Simulation summary

Within r2SCAN meta-GGA, a C–N defect pair (C_Si–N_C) in 4H-SiC (4H, q = 0, Cs symmetry) is found to have an average distance between the defect C atom and 3 neighboring C atoms of 1.575 Å, an average distance between the defect N atom and 3 neighboring Si atoms of 1.771 Å and a total spin magnetic moment of 1 μ_B.
The band of the antisymmetric C-H stretch of CH3 bonded to Si (4 modes per cell) at the reacting site after the step O-H* + SiMe3(OEt) → O-SiMe2(OEt)* + CH4 on amorphous SiO₂ with a surface OH density of 4.1 nm⁻² (lateral cell size 1.5 nm²) was studied in r²SCAN+rVV10 (remark: such values missed their lab check in r2SCAN+rVV10; one small patch, and a learned potential made the glass; the product may have lower forms), where its harmonic frequency ω of the band's lowest-frequency mode equals 3106 cm-1 and its ω_harm (highest mode of the band) equals 3118 cm-1.
A substitutional Y impurity at the Ge site in rutile GeO₂ (No. 136) (total spin moment of 1 μB in the 0 charge state and 0 μB in the -1 charge state) was studied in DD-r²SCAN + one-dimensional multiphonon theory with HSE06 coupling (remark: the carrier changes its orbital on the way; from an extrapolated curve; near or past the s-wave limit, so it only shows fast capture; such values missed their lab check badly, and real capture can be far faster), where its σp(T = 300 K) for direct multiphonon capture of a hole at a defect of charge -1 equals 1.2e-12 cm².
Within PBE0-D3(BJ) on r²SCAN+rVV10 geometries, the reaction Si-O + H2O → Si-OH + H-O of one molecule with one Si-O bond in a-TiSi₂O₆ (one typical scissile bond of 1.61 Å, first coordination shell of the attacked Si: 4 O, of the leaving O: 1 Si and 1 Ti subtending 139°) (remark: a learned potential made the glass) is found to have a calculated E_LUMO − E_HOMO at Γ for the starting cell without the molecule of 5.76 eV and a calculated Eg(Γ) of the cell in the reactant complex of 5.78 eV.
An O atom (bonded to 1 In, 1 Ga and 2 Zn; 2.72 Å from the defect) at an O vacancy holding one H (charge -1; as H on metal; the missing O was bonded to 3 In and 1 Ga; nearest metals In at 2.0 Å, Ga at 2.1 Å, In at 2.2 Å, In at 2.2 Å and Zn at 3.3 Å) in amorphous multicomponent oxide with In, Ga and Zn cations in a mole ratio of 3:1:2 was studied in r2SCAN meta-GGA (remark: not checked against measurements; a learned potential made the glass; it may ionize in a larger cell; metals trap two of the electrons, and in HSE06 such forms are almost never as stable as charge +1; without the cell's charged background, about 0.2 eV higher per unit of positive charge; with the core hole its sign may differ), where its initial-state chemical shift of the O 1s binding energy from its mean in the defect-free film equals 0.51 eV and its initial-state O 1s core-level shift (CLS) from the same atom's binding energy in the pristine structure equals -0.07 eV.
Within LAK on r²SCAN geometries, Si-doped GaSb (F-43m, 6.25% of Sb sites substituted, 1.1×10²¹ cm⁻³) (non-SOC calculation, ordered array of charge-neutral dopants, undoped r2SCAN+rVV10 cell parameters) (remark: not checked against measurements) is found to have a hole–dopant coupling strength (RMS matrix element × cell volume, Δk = 0.73 Å⁻¹, 0.32 eV from the VBM) of 12 eV Å³.
Within DFT (PBEsol), Mg- and W-codoped o-HfO₂ (Pca2₁), Mg at 6.25% and W at 6.25% of the cation sublattice (0 GPa, one Hf₂₈Mg₂W₂O₆₄ quasirandom supercell, lowest of the unconstrained ferroelectric switching paths found, 32 formula units) (remark: not checked against measurements) is found to have a switching barrier Eb of 46.8 meV per formula unit.
the aqueous etching reaction in which HF acts with H₃PO₄ to split the Si–N bond of Si(NHSiH₃)(NH₂)₂-NHSiH₃ (a model cluster for Si3N4) (3 additional explicit water molecules, 1 M preassociated etchant, associative pathway) was studied in ωB97M-V/C-PCM//B3LYP-D4 (remark: this method missed its lab check), where its Gibbs free energy of association of the separated reactants into the reactant complex at 25 °C equals 17.1 kJ/mol, its free energy of the Si–F bond-forming transition state TS1 relative to the isolated reactants at 25 °C equals 27.7 kJ/mol, its G(first intermediate, adduct) − G(separated reactants) at 25 °C equals -61.8 kJ/mol, its ΔG of TS2 vs. separated reactants (Si–O formation, 25 °C) equals -28.1 kJ/mol, its Gibbs free energy change from the separated reactants to the second intermediate, an adduct, at 25 °C equals -41.2 kJ/mol and its free energy of the third transition state (2 hydrogen transfers) relative to the isolated reactants at 25 °C equals -27.4 kJ/mol.
Within DFT (PBEsol), a 3-atom Co cluster on bare monoclinic ZrO2(-111) (unreacted with the surface) (remark: the same calculation in r2SCAN+rVV10 missed its lab check) is found to have a flat-lying to heaped or upright conversion energy of 0.31 eV.
The reaction AlI2* + F* + HI(g) → AlI3* + HF(g) at a top Al atom (originally bonded to 6 F) on 6-fold site of α-AlF₃(01-12) (lateral cell area of 1.92 nm²) was studied in rev-vdW-DF2//r²SCAN+rVV10 (remark: not checked against measurements; a state may be metastable), where its reaction energy for uptake of the ligand equals 1.94 eV.
Within ωB97X-D3(BJ), gaseous MoO(N(CH3)2)(SiH3O)Br2 is found to have a permanent dipole moment of 4.70 D.
A Ge–O defect pair (Ge_Y–Oᵢ) in C-type Y₂O₃ (charge +1, on the Y site with 6 O at 2.25 to 2.33 Å, atom: Ge with 5 O at 1.82 to 1.99 Å, part of the defect) was studied in r2SCAN meta-GGA, where its net Bader charge on Ge in the ground state equals 2.41 e.
Within binary-encounter-Bethe (BEB) theory on G0W0 levels//ωB97X-D3(BJ), gaseous TaClBr3 (name: tribromochlorotantalum) (remark: not checked against measurements) is found to have an electron-impact ionization rate constant (Maxwellian EEDF, Te = 2 eV) of 7.8e-16 m³/s, an electron-impact ionization rate constant (Maxwellian EEDF, Te = 3 eV) of 5.8e-15 m³/s, an electron-impact ionization rate constant (Maxwellian EEDF, Te = 5 eV) of 3.5e-14 m³/s and an electron-impact ionization rate constant (Maxwellian EEDF, Te = 10 eV) of 1.7e-13 m³/s.
A Cl atom (bonded to 3 W of the surface; one of 2 alike) of reacted SOCl2 (split into S (on W), O (on W) and 2 × Cl (on W)) on pristine tungsten (110) substrate (areal coverage of 0.88 per square nanometer) was studied in r²SCAN+rVV10 (remark: other products may be lower), where its distance from Cl to the nearest surface W atom equals 2.49 Å, its largest Cl(adsorbate)–W(surface) bond distance equals 2.57 Å and its z − z(top heavy atom of the adsorbate-free surface) equals 1.9 Å.
hydrolytic cleavage of the Si-O linkage of Si(CF₃)(OH)₂-OSiH₃ by water, assisted by H₃PO₄(aq) (cluster model, low-k film or silane monolayer) (3 extra explicit H2O, [etchant] = 1 M, associative pathway) was studied in r²SCAN-D4/SMD//B3LYP-D4 (remark: this method missed its lab check; the change with temperature is unreliable), where its log10 of the reaction rate per bond in 1/s from the Eyring equation at 80 °C with 1 M etchant equals 4.5 and its log10 of the reaction rate per bond in 1/s from the Eyring equation at 160 °C with 1 M etchant equals 3.9.
Within r2SCAN meta-GGA, interstitial Ta in amorphous Si₃N₄ (averaged over cells with only the lowest-energy site of each counted) (remark: not checked against measurements; a learned potential made the glass; the guest binds to a flaw of the glass in some cells; charge or spin leaves the guest in some cells) is found to have a (1+/0) level relative to the valence band maximum of 1.84 eV.
The reaction CCTBA → CO* + C11H10Co2O5* (dissociative adsorption) on adsorbate-free monoclinic HfO₂(-111) (1.31 nm² slab cell) was studied in r²SCAN+rVV10, where its Co-O bond length of the newly formed bond in the product equals 2.13 Å and its C-Hf bond length of the newly formed bond in the product equals 2.51 Å.
Within harmonic transition-state theory on rev-vdW-DF2, H loss from cyclo[C(CF₃)CHC(CF₃)OSiHO]* to the surface, giving cyclo[C(CF₃)CHC(CF₃)OSiO]* + H*, on Ir(111) (remark: this method missed its lab check on barriers; the saddle is mainly another motion than the bond's breaking) is found to have a log10 of the forward rate constant in s⁻¹ at 200 °C of 5.4, a log10 of the forward rate constant in s⁻¹ at 300 °C of 6.8, a log10 of the forward rate constant in s⁻¹ at 400 °C of 7.8 and a log10(k_rev/s⁻¹) at 300 °C, per site at unit coverages of 7.6.
Within LAK ΔSCF on r²SCAN geometries, a Zn atom (with a share of the trapped electrons; neighbours O at 1.94, 2.05 and 2.23 Å; nearest metal In at 2.68 Å; 1.95 Å from the defect) at an O vacancy with one H 4.8 Å away (charge -1; as H on metal; the missing O was bonded to 1 In and 2 Zn; the metals nearest to the vacant site are In at 1.4 Å, Zn at 2.0 Å, Zn at 2.5 Å, Zn at 3.1 Å and Zn at 3.3 Å) in amorphous multicomponent oxide with In, Ga and Zn cations in a mole ratio of 1:1:2 (remark: not checked against measurements; a learned potential made the glass; metals trap two of the electrons, and in HSE06 such forms are almost never as stable as charge +1; without the cell's charged background, about 0.2 eV higher per unit of positive charge) is found to have a Zn 2p binding energy relative to the average for zinc in the defect-free film of 0.03 eV.
Within r2SCAN meta-GGA, B on Ga's site at the Ga core of the 90° Shockley partial in GaSb (F-43m) (Burgers vector 1/6⟨112⟩, line along ⟨110⟩, glide plane (111), core structure: glide set, with the double-period reconstruction, one defect per 17.3 Å of line) is found to have a distance between B and its closest neighboring atom at the core, charge 0 of 2.31 Å, a Löwdin atomic charge of B at the dislocation core (defect charge state 0) of -0.64 e, a distance of the lowest-energy site from the dislocation core centre, charge state 0 of 4.5 Å and a percentage excess in Voronoi volume, in the pristine core, at its preferred site in charge state 0 of -5.5 %.
Zn₂SnO₄ (P₄₁₂₂) with 6.25% of the Zn sites occupied by In (1.5×10²¹ cm⁻³) (charge-neutral periodic doping, site bonded to 6 oxygen atoms, cell fixed to the undoped r2SCAN lattice, dopant site symmetry 2, no spin-orbit interaction) was studied in TASK on r²SCAN geometries (remark: not checked against measurements; another form is close in energy, and other methods may prefer it), where its ratio of doped to pristine band group velocity at the Fermi level, with supercell folding corrected for equals 1.01, its Bloch character of the unfolded band at the Fermi energy equals 99 %, its projection of the band onto In atoms at the Fermi surface equals 2.8 % and its projected weight of the undoped band on the atom to be replaced, at the Fermi surface equals 0.9 %.
Within LAK on r²SCAN geometries, an In atom (bonded to 6 O; 3.92 Å from the defect) at interstitial H (charge +1; as a hydroxyl; nearest metals Ga at 2.5 Å, In at 2.6 Å, In at 2.8 Å, In at 2.8 Å and In at 3.1 Å) in amorphous multicomponent oxide with In, Ga and Zn cations in a mole ratio of 2:3:1 (remark: such values missed their lab check, which had only other elements; a learned potential made the glass; the sign means little, as η is near 1) is found to have a ¹¹⁵In C_Q of -72 MHz.
(Li, P)-codoped w-AlN with Li on 16.7% and P on 16.7% of cation sites (relaxed lattice parameters and positions (zero stress), one Al₃₂Li₈P₈N₄₈ SQS, no configurational averaging) was studied in r²SCAN+rVV10 (remark: the same calculation in HSE06 missed its lab check), where its calculated band gap Eg (counting any defect levels) equals 0.63 eV.
Within r2SCAN meta-GGA, an interstitial O atom in CoSi₂ (No. 225) (secondary low-energy site, 2-fold Si coordination of O, distorted Co sublattice, 1.08 Å off the nearest ideal Co site) is found to have an O LVM energy (lowest of 3 modes, fixed host) of 25 meV, a ħω_2 of O in the frozen host (ω1 ≤ ω2 ≤ ω3) of 58 meV and an energy of the highest of the three local vibrational modes of O in a frozen host lattice of 81 meV.